Simulation summary

polar orthorhombic (Pca21) Hf0.5Zr0.5O2 with Lu on 3.12% of the cation sites and Ta on 3.12% of the cation sites, stress-free, one quasi-random Hf15Zr15LuTaO64 cell, uniform polarization reversal with the polar and spacer layers swapping roles by r2SCAN+rVV10 (remark: this method missed its lab check; another path to the same state is lower; real films switch at far lower fields) → intrinsic switching field from the maximum slope of the energy path, forward 15.4 MV/cm, backward intrinsic coercive field (maximum-slope estimate from the switching path) 16.1 MV/cm
the reaction Si(CH3)2(OC(CH3)(CHC(CH3)(O)))* → acac* + Si(CH3)2* on Ir(111), acac: acetylacetonate by optB88-vdW//rev-vdW-DF2 (remark: not checked against measurements) → energy change of the surface reaction, each species adsorbed on its own 0.34 eV
transition state (TS) for gas-phase formation of W(OSi(NH<sub>2</sub>)<sub>3</sub>)Cl<sub>4</sub> and HCl from WCl<sub>5</sub> and Si(OH)(NH<sub>2</sub>)<sub>3</sub>, doublet path; second reactant: a molecular model of a silanol on nitride; surface modeled: silicon nitride by ωB97X-D3(BJ) → imaginary frequency ν‡ (absolute value) 979 cm⁻¹, Σq_Hirshfeld (atoms of reactant 1) -0.14 e, fragment spin population of reactant 1 1.00
gas-phase reaction W(CO)5(SMe2) → W(CO)4(SMe2) + CO by PBE0-D3(BJ) (remark: this method missed its lab check) → bond-breaking enthalpy at 298 K 185.9 kJ/mol, entropy of reaction at 298 K and 1 bar 157 J/(mol K)
the reaction Ru(dmbd)(CO)3* → Ru(dmbd)(CO)2* + CO* on Al-terminated RuAl(100), dmbd: 2,3-dimethylbutadiene by optB88-vdW//rev-vdW-DF2 (remark: the same calculation in rev-vdW-DF2 missed its lab check) → E<sub>a</sub> from the adsorbed reactant 0.74 eV, E<sub>a</sub>,app (from the gas-phase reactant) -0.70 eV
Ta(NtBu)(NEt2)3 adsorbed on Si(100)-(2×1), with one H on each dimer atom, coverage 0.42 per nm², intact by r2SCAN+rVV10 (remark: not checked against measurements) → E<sub>ads</sub> (negative for stable adsorption) -0.74 eV
non-crystalline Ga-Zn oxide of metal composition Ga:Zn = 5:1, 15 non-hydroxyl O atoms (those within 4 Å of the defect) at interstitial H (charge +1; as a hydroxyl; nearest metals Ga at 2.3 Å, Ga at 2.4 Å, Zn at 2.4 Å, Ga at 2.7 Å and Ga at 2.8 Å) by r2SCAN (remark: not checked against measurements; a learned potential made the glass; without the cell's charged background, about 0.2 eV higher per unit of positive charge) → mean O 1s binding energy shift in the initial-state approximation, relative to the same atoms without the defect -0.04 eV
polar o-HfO<sub>2</sub> with 6.25% of the cations replaced by Sc and 1.56% of the O sites left vacant as compensation, (111) film at +1% biaxial strain, one quasi-random Hf30Sc2O63 cell, single domain, axis 1 the long one and 3 along the polarization as counted from fluorite by LDA (remark: not checked against measurements) → substrate-clamped piezoelectric constant d<sub>33</sub>,f in the out-of-plane direction -0.45 pm/V
amorphous SiO2 with 1.4 free OH per nm², etch step (*O)2SiF2 + Cl2(g) → (*O)SiClF2 + *OCl (Cl2 breaking the Si-O back bond; once the site has reacted with 1 HF), at the Si that starts bonded to F at 1.58, F at 1.58, O at 1.59 and O at 1.60 Å, whose 1.59 Å bond breaks, 1.45 nm² cell by r2SCAN+rVV10 (remark: one patch of a glass that a learned potential made; one site of one small amorphous model; the surface is metastable, as it has a lower form; charges from the smooth valence density) → AIM atomic charge of the reacting O at the TS geometry -1.16 e, AIM atomic charge of the reacting Si at the TS geometry 3.20 e
wurtzite AlN with Y on 16.7% of the cation sites, with the dopants filling adjacent basal planes in turn, stress-free, Al40Y8N48 cell, uniform polarization reversal through the layered hexagonal structure by r2SCAN+rVV10 → switched charge density along c divided by two (P<sub>s</sub>) 125.1 μC/cm², anion switching displacement relative to the cations (mean) 1.240 Å, Z* of an anion averaged over its travel -2.90 e
diamond (C), substitutional nitrogen atom, neutral, 1 unpaired electron by r2SCAN → on-site force constant of N along the softest direction 29.0 eV/Å², intermediate principal value of the onsite force-constant tensor Φ<sub>ii</sub> of the nitrogen atom 46.1 eV/Å², N self-force constant along the stiffest principal axis 46.1 eV/Å²
NH<sub>2</sub>/H-terminated AlN(10-10) (one NH<sub>2</sub> on each top-layer Al, one H on each top-layer N), N atom (in C3H9AlNO; bonded to 2 H and Al; accepting an H bond from N, donating an H bond to N) of the adsorbed product of the step N-AlMe(OiPr)* + NH3 → N-Al(NH2)(OiPr)* + CH4 (earlier: AlMe2(OiPr) monomer binds at N-H and loses Me as CH4), coverage 1.08 per nm² by r2SCAN ΔSCF on r2SCAN+rVV10 geometries (remark: not checked against measurements; the product may have lower forms) → N 1s XPS peak shift in binding energy, referenced to N with 3 bonded H neighbours in NH<sub>3</sub> vapour -3.69 eV, N 1s initial-state shift vs. N bound to 3 H in NH<sub>3</sub>(g) -1.12 eV, final-state contribution to the N 1s core-level shift relative to N bonded to 3 H in gas-phase NH<sub>3</sub> -2.57 eV
Ti at the Σ5 (210)[001] symmetric tilt grain boundary in fcc Rh, substituting for Rh, 3.1 solute atoms per nm² by r2SCAN + Landauer transport (remark: this method missed its lab check on pure metals' clean boundaries; may not be converged) → additional specific resistance due to the solute 0.167 fΩ m², specific resistance 0.476 fΩ m², ⟨R⟩, average electron reflection probability 52.8 %, specific Landauer conductance (per unit area) 1.111 ×10¹⁵ S/m²
cleavage of hydrogen from surface-bound CH<sub>3</sub>CH(CH<sub>3</sub>)NH<sub>2</sub>, with CH<sub>3</sub>CH(CH<sub>3</sub>)NH and H both staying adsorbed, on θ-CuAl<sub>2</sub>(001) terminated by aluminum by harmonic transition-state theory on RPBE//rev-vdW-DF2 → log10 k<sub>fwd</sub> (s⁻¹) at 200 °C 4.8, log10 k<sub>fwd</sub> (s⁻¹) at 300 °C 6.2, log10 k<sub>fwd</sub> (s⁻¹) at 400 °C 7.3, log10 of the backward rate constant in site⁻¹ s⁻¹ at 300 °C and unit coverages 3.3, log10 γ at 300 °C, γ = reaction probability per gas-surface collision -6.7
bare Ru(0001), reaction MoCl5 → MoCl4* + Cl* at a full inhibitor layer of bis(dimethylamino)dimethylsilane (bound by SiMe2(NMe2)2 → SiC6H17N2* + ½ H2; 1.9 per nm²), 1.57 nm² cell by r2SCAN+rVV10 (remark: an unconfirmed saddle; the inhibitors move aside, over an unknown barrier) → QTAIM charge of the reacting Ru atom at the transition state 0.08 e, QTAIM charge of the reacting Mo atom at the transition state 1.36 e, QTAIM charge of the reacting Cl atom at the transition state -0.54 e
nitrogen–bromine neutral-atom pair in isolation, lowest electronic state found, positive if the Br end is positive by scalar-relativistic r2SCAN → dipole moment at R = 1.5 Å 2.02 D, dipole moment at R = 1.6 Å 1.82 D
monoclinic Ga<sub>2</sub>O<sub>3</sub>, aluminum substitutional on gallium, tetrahedral Ga site, neutral, 1e20 defects/cm³, averaged over directions by r2SCAN + T-matrix and Boltzmann transport (remark: this method missed its lab check) → lattice thermal conductivity κ<sub>L</sub> at 300 K in the mass-only approximation for defect scattering 18.1 W/m-K, phonon thermal conductivity at 300 K with defect-induced force-constant changes but no mass difference 18.4 W/m-K
freestanding (010)-oriented monoclinic Hf<sub>0.5</sub>Zr<sub>0.5</sub>O<sub>2</sub> (P21/c) thin film with a thickness of 6 cation layers, Hf and Zr in alternate planes, with 2 HF taken up on each face per 27 Å² cell by r2SCAN+rVV10 (remark: not checked against measurements) → ⟨q<sub>Bader</sub>⟩ of cations in cation layer 1 (surface layer = 1, average of both faces) 2.72 e, ⟨q<sub>Bader</sub>⟩ of cations in cation layer 2 (surface layer = 1, average of both faces) 2.66 e, ⟨q<sub>Bader</sub>⟩ of cations in cation layer 3 (surface layer = 1, average of both faces) 2.66 e
amorphous oxide with a metal composition of In:Ga:Zn = 2:3:1, O atom (bonded to 2 Ga and 1 Zn; 2.38 Å from the defect) at an O vacancy holding two H (charge +2; as one H on metal and a hydroxyl; the missing O was bonded to 1 In and 2 Ga; nearest metals Ga at 2.0 Å, In at 2.0 Å, Ga at 2.5 Å, Zn at 3.5 Å and Ga at 3.5 Å) by LAK on r2SCAN geometries (remark: such values missed their lab check; a learned potential made the glass) → NQCC C_Q for ¹⁷O 5.02 MHz
the product complex of the gas-phase ligand exchange InF3 + Al(C2H5)3 → In(C2H5)F2 + Al(C2H5)2F, singlet by PBE0-D3(BJ)//ωB97X-D3(BJ) (remark: not checked against measurements) → relative enthalpy ΔH at 298 K (isolated reactants taken as zero) -360.9 kJ/mol
NH<sub>3</sub> on β-Si<sub>3</sub>N<sub>4</sub>(0001) with 6.0 Si-H and 6.0 NH per nm², coverage 0.67 per nm², intact by RPBE-D3//r2SCAN+rVV10 (remark: not checked against measurements) → E<sub>ads</sub> (negative for stable adsorption) -0.36 eV
layered hexagonal (held flat) GaN with B on 8.33% of the cation sites, clamped to the wurtzite phase's (0001) plane at -1% biaxial strain, one quasi-random Ga44B4N48 cell by r2SCAN (remark: not checked against measurements) → a 3.100 Å, cell length c 5.434 Å
α-Al<sub>2</sub>O<sub>3</sub>(0001)-supported Pt_3 cluster (bare support), lowest form found, unreacted with the surface by rev-vdW-DF2 (remark: the same calculation in r2SCAN+rVV10 missed its lab check; the flat form isn't level) → island binding energy per atom with respect to well-separated adatoms (> 0 if bound) 1.34 eV, ΔE for detaching one adatom to infinite separation on the surface 2.21 eV, energy per metal atom referenced to the bulk phase of the metal 2.13 eV
initially clean rutile SnO<sub>2</sub>(110) with 3.1 O atoms per nm² each replaced by 2 Cl atoms, 1.29 nm² cell by r2SCAN+rVV10 (remark: sensitive to the slab's thickness) → valence-band maximum (VBM) of the upper half-slab on the absolute vacuum scale -7.90 eV, conduction band minimum of the slab's upper half relative to vacuum -6.00 eV
near-interface O vacancy with incorporated NH in model 2 of the a-SiO<sub>2</sub>/a-InGaZnO<sub>4</sub> stack, 2.3 Å into the amorphous InGaZnO4 from interface 1 by HSE06 (remark: one site in one model; the passivant doesn't stay bonded at the defect) → total spin magnetization in charge state +4 0.00 Bohr magnetons
thermal ALD of RuSi on Ru/Si-terminated CsCl-type RuSi(110) from Ru(Me-amd)2(CO)2, then SiH4, then H2, doses: 10 Pa for 2 s then 100 Pa for 10 s then 100 Pa for 10 s, with 5 s purges, Me-amd: N,N'-dimethylacetamidinate by a mean-field microkinetic model on optB88-vdW//rev-vdW-DF2 (worse than guessing on published processes) (remark: this model missed its lab check; growth from the precursor alone may be false; the model has no sink for the precursor's carbon, so any that stays limits growth; saturation is unsure, as dense layers rebuild the surface; no growth of RuSi, with solid Si3N4 favoured; that may be false, as this functional puts deposition too far uphill) → net areal density of Ru atoms added per cycle at 200 °C 0.12 atoms/nm², net areal density of Si atoms added per cycle at 200 °C 0.18 atoms/nm²
Si2N2O on Si(001), Si atom (bonded to 3 N at 1.68 to 1.78 Å and 1 Si at 2.30 Å; 0.8 Å into the amorphous Si2N2O from the interface) in a stack by HSE06 (remark: one small model of the interface) → q<sub>IAO</sub>(Si) in the ground state 1.13 e
an isolated pair of neutral Ge and Sr atoms, lowest electronic state found, spin-unrestricted by scalar-relativistic r2SCAN (remark: spin-contaminated, so the true ground state's may differ) → N<sub>α</sub> − N<sub>β</sub> at R = 2.4 Å 2, N<sub>α</sub> − N<sub>β</sub> at R = 2.6 Å 2
the gas-phase oxidative addition Ir(CH2CHCH2)(CO)2 + HCl → IrH(CH2CHCH2)Cl(CO)2 by ωB97M-V//ωB97X-D3(BJ) (remark: this method missed its lab check on activation energies) → activation enthalpy at 298 K relative to the separated reactants on the singlet surface 36.7 kJ/mol
amorphous oxide with a metal composition of In:Ga:Zn = 2:1:1, O atom (bonded to 3 In and 1 Ga at 1.85 to 2.36 Å), defect-free, quenched sample 3 by HSE06 on r2SCAN geometries (remark: such values missed their lab check; a learned potential made the glass) → NQCC C_Q for ¹⁷O -2.60 MHz
gas-phase ion-pair formation e⁻ + Si(OH)(OtBu)3 → Si(OtBu)3⁺ + OH⁻ + e⁻ by r2SCAN-D4//ωB97X-D3(BJ) (remark: not checked against measurements) → reaction threshold energy from thermochemistry at 0 K 9.46 eV
the gas-phase dissociative ionization e⁻ + GaMe(OtBu) → GaMe⁺ + OtBu + 2 e⁻ by PBE0-D3(BJ)//ωB97X-D3(BJ) (remark: not checked against measurements) → reaction threshold energy from thermochemistry at 0 K 10.06 eV